First-principles data

| Compound | Space group | System | Method | Remark | Result |
|---|---|---|---|---|---|
| S2 Se2 Sn1 W1 | P-6m2, No. 187 | point defect Pb_Sn, 1 in every 4 substituted | HISS | - | D(E) averaged from about 0.4 eV below to about 0.4 eV above EF 0.262 states/eV per atom |
| Nb1 Pt9 Zr2 | P4/mmm, No. 123 | point defect Fe_Pt (site 2 of 4), 1 in every 18 substituted | optPBE-vdW | doubtful: the average over energy may be far from the value at the Fermi level itself, and can even change the other way | D(E) averaged from about 0.4 eV below to about 0.4 eV above EF 0.473 states/eV per atom |
| Au1 Mg1 Pd1 Pt1 | Pmmm, No. 47 | - | hybrid DFT (HSE06) | - | D(E) averaged from about 0.4 eV below to about 0.4 eV above EF 0.373 states/eV per atom |
| Au6 Ba2 Sr1 | P-31m, No. 162 | neutral point defect O_i, 27-site supercell | r²SCAN+D4 | doubtful: the average over energy may be far from the value at the Fermi level itself, and can even change the other way | D(E) averaged from about 0.4 eV below to about 0.4 eV above EF 0.257 states/eV per atom |
| Sn3 U1 | P4/mmm, No. 123 | - | DFT (LDA) | - | D(E) averaged from about 0.4 eV below to about 0.4 eV above EF 1.699 states/eV per atom; largest local magnetic moment (spin contribution) 1.606 μB |
| Ba2 Cu3 Pd1 Sb4 | P-4m2, No. 115 | neutral point defect Va_Ba, 30-site supercell | r²SCAN+SOC | - | D(E) averaged from about 0.4 eV below to about 0.4 eV above EF 0.429 states/eV per atom |
| C5 Ti6 | C2/m, No. 12 | - | hybrid DFT (HSE06) | - | D(E) averaged from about 0.4 eV below to about 0.4 eV above EF 0.219 states/eV per atom |
| Ge1 Nb1 Ta4 | Amm2, No. 38 | - | OFR2 | - | D(E) averaged from about 0.4 eV below to about 0.4 eV above EF 0.781 states/eV per atom |
| Sc7As2Te2 | Imm2 | neutral Te interstitial, 33-atom cell | DFT (r2SCAN) | doubtful: the average over energy may be far from the value at the Fermi level itself, and can even change the other way | D(E) averaged from about 0.4 eV below to about 0.4 eV above EF 0.750 states/eV per atom |
| ordered Zr0.5Ti0.5NbN2 | P3m1, No. 156 | neutral point defect Va_N (next to 3 Nb and 3 Zr), 32-site supercell | r²SCAN+SOC | - | D(E) averaged from about 0.4 eV below to about 0.4 eV above EF 0.349 states/eV per atom |
| Y2Al3Si2 | C2/m | - | DFT (r2SCAN) | - | D(E) averaged from about 0.4 eV below to about 0.4 eV above EF 0.272 states/eV per atom |
| In5 S7 | C2/m, No. 12 | point defect Te_S (site 3 of 4), 1 in every 21 substituted | hybrid DFT (HSE06) | - | D(E) averaged from about 0.4 eV below to about 0.4 eV above EF 0.099 states/eV per atom |
| Ag3 Pt5 | C2/m, No. 12 | point defect Li_Ag (site 1 of 2), 1 in every 9 substituted | DFT (r2SCAN) | - | D(E) averaged from about 0.4 eV below to about 0.4 eV above EF 0.830 states/eV per atom |
| In1 Pt9 Sn2 | P4/mmm, No. 123 | - | DFT (r2SCAN) | - | D(E) averaged from about 0.4 eV below to about 0.4 eV above EF 0.443 states/eV per atom |
| Co2 Fe9 Pt1 | P4/mmm, No. 123 | - | DFT (LDA) | - | D(E) averaged from about 0.4 eV below to about 0.4 eV above EF 0.919 states/eV per atom; spin polarization near the Fermi level -24.20 %; largest local magnetic moment (spin contribution) 2.635 μB |
| Ba1 Si2 | P6/mmm, No. 191 | point defect K_Ba, 1 in every 12 substituted | DFT (r2SCAN) | - | D(E) averaged from about 0.4 eV below to about 0.4 eV above EF 0.521 states/eV per atom |
| Al3 Mo2 V2 | R-3m, No. 166 | point defect W_Mo, 1 in every 8 substituted | DFT (PBEsol) | - | D(E) averaged from about 0.4 eV below to about 0.4 eV above EF 0.607 states/eV per atom |
| La1 Rh1 Sc1 Si2 | I-4m2, No. 119 | neutral point defect Rh_Sc, 25-site supercell | DFT (PBEsol) | - | D(E) averaged from about 0.4 eV below to about 0.4 eV above EF 0.440 states/eV per atom |
| C1 N1 Sc4 | C2/m, No. 12 | - | DFT (r2SCAN) | - | D(E) averaged from about 0.4 eV below to about 0.4 eV above EF 0.582 states/eV per atom |
| Ta1 Ti1 W6 | P4/mmm, No. 123 | - | HISS | - | D(E) averaged from about 0.4 eV below to about 0.4 eV above EF 0.513 states/eV per atom |
| Pd2 Ti1 Zn1 | I4/mmm, No. 139 | point defect Cd_Zn, 20% Cd doping | WC | doubtful: the average over energy may be far from the value at the Fermi level itself, and can even change the other way | D(E) averaged from about 0.4 eV below to about 0.4 eV above EF 0.769 states/eV per atom |
| Mn1 Se4 Sn1 | P-1, No. 2 | - | BEEF-vdW | - | D(E) averaged from about 0.4 eV below to about 0.4 eV above EF 0.368 states/eV per atom; spin polarization near the Fermi level 11.02 %; largest local magnetic moment (spin contribution) 3.121 μB |
| Ti4ZnGa11 | P4mm | Nb substituting for Ti (site 3 of 4), 12.5% Nb | r²SCAN+SOC | - | D(E) averaged from about 0.4 eV below to about 0.4 eV above EF 0.281 states/eV per atom |
| Rh1 Y3 Zn2 | P4/mmm, No. 123 | neutral point defect Va_Y (8-fold site), 24-site supercell | DFT (r2SCAN) | - | D(E) averaged from about 0.4 eV below to about 0.4 eV above EF 0.653 states/eV per atom |